Relaxed structures from a DFT study of SiBr3I adsorbed on Si-terminated Mo5Si3(110)

They can include metastable forms and reference structures, such as a clean host or a free molecule. Learned potentials proposed many of the starting structures, and made any amorphous part.

A slab (Br3IMo30Si25), relaxed in rev-vdW-DF2 with the first 21 atoms held:
59
Lattice="10.0396 0 0 -0.743 10.012 0 0 0 25" pbc="T T F"
Si 9.141 0.834 6
Si 7.344 2.503 6
Si 5.547 4.172 6
Si 3.75 5.84 6
Si 1.953 7.509 6
Si 0.156 9.178 6
Mo 6.842 0.161 7.01
Mo 1.4 1.508 7.01
Mo 3.248 3.498 7.01
Mo 7.846 4.845 7.01
Mo -0.346 6.835 7.01
Mo 4.251 8.183 7.01
Si 4.121 0.834 7.129
Si 0.527 4.172 7.129
Si 6.973 7.509 7.129
Mo 8.93 2.409 8.058
Mo 5.758 2.597 8.058
Mo 5.335 5.746 8.058
Mo 2.164 5.935 8.058
Mo 1.741 9.083 8.058
Mo 8.61 9.272 8.058
Mo 5.002 0.017 9.426
Si 0.769 0.836 9.377
Si 7.471 0.833 9.378
Mo 3.238 1.655 9.427
Mo 1.411 3.35 9.411
Si 3.871 4.178 9.376
Si 7.228 4.178 9.392
Mo -0.363 4.997 9.442
Si 0.274 7.501 9.393
Si 3.626 7.507 9.378
Mo 6.082 8.335 9.403
Mo 7.855 6.689 9.458
Mo 8.924 2.429 10.741
Mo 5.75 2.588 10.72
Mo 5.363 5.746 10.738
Mo 2.144 5.939 10.741
Mo 1.752 9.094 10.724
Mo 8.61 9.245 10.737
Mo 6.834 0.159 11.726
Mo 1.412 1.526 11.72
Mo 3.23 3.487 11.717
Mo 4.253 8.192 11.725
Si 4.125 0.832 11.843
Si 0.552 4.149 11.768
Si 6.901 7.577 11.773
Mo 7.835 4.826 11.862
Mo -0.328 6.84 11.852
Si 9.146 0.83 12.745
Si 3.756 5.841 12.743
Si 7.319 2.465 12.79
Si 5.496 4.13 12.77
Si 1.985 7.536 12.795
Si 0.19 9.223 12.769
I 8.398 6.151 14.282
Br 1.363 3.676 15.242
Si 9.578 4.607 16.113
Br 8.092 3.046 16.684
Br 0.025 5.907 17.86

A slab (Br3IMo30Si25), relaxed in rev-vdW-DF2 with the first 21 atoms held:
59
Lattice="10.0396 0 0 -0.743 10.012 0 0 0 25" pbc="T T F"
Si 9.141 0.834 6
Si 7.344 2.503 6
Si 5.547 4.172 6
Si 3.75 5.84 6
Si 1.953 7.509 6
Si 0.156 9.178 6
Mo 6.842 0.161 7.01
Mo 1.4 1.508 7.01
Mo 3.248 3.498 7.01
Mo 7.846 4.845 7.01
Mo -0.346 6.835 7.01
Mo 4.251 8.183 7.01
Si 4.121 0.834 7.129
Si 0.527 4.172 7.129
Si 6.973 7.509 7.129
Mo 8.93 2.409 8.058
Mo 5.758 2.597 8.058
Mo 5.335 5.746 8.058
Mo 2.164 5.935 8.058
Mo 1.741 9.083 8.058
Mo 8.61 9.272 8.058
Mo 5.002 0.016 9.426
Si 0.768 0.836 9.376
Si 7.47 0.834 9.378
Mo 3.237 1.655 9.427
Mo 1.412 3.351 9.41
Si 3.872 4.177 9.377
Si 7.228 4.178 9.393
Mo -0.362 4.998 9.442
Si 0.274 7.5 9.392
Si 3.627 7.506 9.378
Mo 6.083 8.336 9.403
Mo 7.856 6.69 9.458
Mo 8.924 2.428 10.74
Mo 5.748 2.586 10.724
Mo 5.363 5.747 10.737
Mo 2.143 5.939 10.741
Mo 1.75 9.093 10.72
Mo 8.612 9.244 10.738
Mo 6.833 0.158 11.725
Mo 1.41 1.527 11.717
Mo 3.231 3.485 11.72
Mo 4.253 8.191 11.726
Si 4.124 0.831 11.842
Si 0.552 4.149 11.768
Si 6.899 7.575 11.773
Mo 7.843 4.827 11.852
Mo -0.328 6.848 11.862
Si 9.141 0.828 12.743
Si 3.755 5.836 12.745
Si 7.32 2.469 12.795
Si 5.504 4.134 12.769
Si 1.989 7.537 12.79
Si 0.194 9.232 12.77
I 8.433 6.188 14.282
Br 1.082 3.374 15.243
Si 0.023 5.128 16.112
Br 1.474 6.725 16.677
Br 8.805 4.552 17.864

A slab (Br3IMo30Si25), relaxed in rev-vdW-DF2 with the first 21 atoms held:
59
Lattice="10.0396 0 0 -0.743 10.012 0 0 0 25" pbc="T T F"
Si 9.141 0.834 6
Si 7.344 2.503 6
Si 5.547 4.172 6
Si 3.75 5.84 6
Si 1.953 7.509 6
Si 0.156 9.178 6
Mo 6.842 0.161 7.01
Mo 1.4 1.508 7.01
Mo 3.248 3.498 7.01
Mo 7.846 4.845 7.01
Mo -0.346 6.835 7.01
Mo 4.251 8.183 7.01
Si 4.121 0.834 7.129
Si 0.527 4.172 7.129
Si 6.973 7.509 7.129
Mo 8.93 2.409 8.058
Mo 5.758 2.597 8.058
Mo 5.335 5.746 8.058
Mo 2.164 5.935 8.058
Mo 1.741 9.083 8.058
Mo 8.61 9.272 8.058
Si 0.776 0.831 9.378
Si 7.462 0.826 9.392
Mo 3.232 1.661 9.403
Mo 1.408 3.354 9.426
Si 3.876 4.171 9.378
Si 7.214 4.174 9.376
Mo -0.357 4.992 9.427
Mo 7.857 6.688 9.411
Si 0.278 7.514 9.377
Si 3.633 7.515 9.393
Mo 6.084 8.335 9.443
Mo 5.005 0.015 9.458
Mo 8.939 2.418 10.719
Mo 5.761 2.57 10.738
Mo 5.33 5.766 10.74
Mo 2.154 5.923 10.723
Mo 1.768 9.084 10.738
Mo 8.589 9.276 10.741
Mo 1.401 1.516 11.726
Mo 3.239 3.495 11.725
Mo 7.855 4.864 11.717
Mo -0.362 6.823 11.72
Si 4.048 0.9 11.774
Si 0.529 4.168 11.843
Si 6.999 7.485 11.77
Mo 6.861 0.173 11.861
Mo 4.249 8.165 11.852
Si 5.546 4.165 12.742
Si 0.16 9.173 12.746
Si 9.177 0.864 12.788
Si 7.383 2.557 12.77
Si 3.725 5.806 12.795
Si 1.911 7.471 12.769
I 4.842 9.523 14.282
Br 7.456 6.64 15.269
Si 6.465 8.446 16.109
Br 7.978 10 16.628
Br 5.211 7.948 17.886

A slab (Br3IMo30Si25), relaxed in rev-vdW-DF2 with the first 21 atoms held:
59
Lattice="10.0396 0 0 -0.743 10.012 0 0 0 25" pbc="T T F"
Si 9.141 0.834 6
Si 7.344 2.503 6
Si 5.547 4.172 6
Si 3.75 5.84 6
Si 1.953 7.509 6
Si 0.156 9.178 6
Mo 6.842 0.161 7.01
Mo 1.4 1.508 7.01
Mo 3.248 3.498 7.01
Mo 7.846 4.845 7.01
Mo -0.346 6.835 7.01
Mo 4.251 8.183 7.01
Si 4.121 0.834 7.129
Si 0.527 4.172 7.129
Si 6.973 7.509 7.129
Mo 8.93 2.409 8.058
Mo 5.758 2.597 8.058
Mo 5.335 5.746 8.058
Mo 2.164 5.935 8.058
Mo 1.741 9.083 8.058
Mo 8.61 9.272 8.058
Mo 5.007 0.012 9.409
Si 0.78 0.84 9.39
Si 7.466 0.84 9.378
Mo 3.233 1.66 9.437
Mo 1.411 3.352 9.448
Si 3.868 4.165 9.391
Si 7.222 4.168 9.378
Mo -0.362 4.998 9.404
Mo 7.853 6.691 9.427
Si 0.282 7.508 9.379
Si 3.62 7.51 9.377
Mo 6.089 8.328 9.428
Mo 8.955 2.411 10.739
Mo 5.736 2.6 10.738
Mo 5.347 5.757 10.723
Mo 2.166 5.908 10.741
Mo 1.738 9.103 10.739
Mo 8.597 9.257 10.726
Mo 6.828 0.148 11.722
Mo 7.847 4.853 11.725
Mo -0.353 6.835 11.726
Mo 4.261 8.2 11.721
Si 4.149 0.809 11.767
Mo 1.401 1.498 11.825
Mo 3.257 3.502 11.847
Si 0.458 4.235 11.77
Si 6.975 7.505 11.847
Si 7.344 2.498 12.748
Si 1.952 7.506 12.748
Si 9.108 0.801 12.771
Si 5.576 4.195 12.786
Si 3.783 5.885 12.772
Si 0.134 9.153 12.79
Br 2.041 2.816 14.168
Br 4.648 0.317 15.213
Si 3.378 1.956 16.01
I 4.705 3.843 16.85
Br 1.906 1.204 17.504
